DFT results

| Crystal | Case | Method | Remark | Initial-state C 1s binding energy shift due to the defect, for a single atom 0.7 Å from the defect centre [eV] | Initial-state Si 2p binding energy shift due to the defect, for a single atom 1.3 Å from the defect centre [eV] | Initial-state C 1s binding energy shift due to the defect, for a single atom 1.7 Å from the defect centre [eV] | Initial-state C 1s binding energy shift due to the defect, for a single atom 1.8 Å from the defect centre [eV] | Initial-state O 1s binding energy shift due to the defect, for a single atom 2.1 Å from the defect centre [eV] | Initial-state O 1s BE shift due to the defect for the atom with the lower of 2 distinct values 2.6 Å from its center [eV] |
|---|---|---|---|---|---|---|---|---|---|
| SiO2 on (11-20) 4H-SiC | Si vacancy (charge -2; 0.7 Å into the 4H-SiC from the interface; nearest its centre are C at 0.7 Å, Si at 1.3 Å and C at 1.7 Å) in a stack | PBEsol on HSE06 geometries | atoms' shifts narrowly missed their lab check; one small model of the interface; atoms move off their sites; not converged with the cell's size | -0.58 | -0.64 | 0.07 | -0.09 | -1.10 | -1.38 |